Simulation summary

DD-PBE0 on HSE06 geometries gives Zn on Al's site next to a vacancy of Al in wurtzite AlN in P63mc (charge 0, spin 1, about Cs symmetry, nucleus: N with 3 Al at 1.89 Å, with the most spin) (remark: the ground state is unsure; may be spin-contaminated) a ¹⁴N Fermi contact hyperfine constant of 12.8 MHz, a ¹⁴N dipolar HFCC A_dip (A∥ = A_iso + 2A_dip) of 19.0 MHz, an e²Qq/h (¹⁴N) of 5.78 MHz and a site spin magnetisation (Voronoi-cell integration) of 0.858 electrons.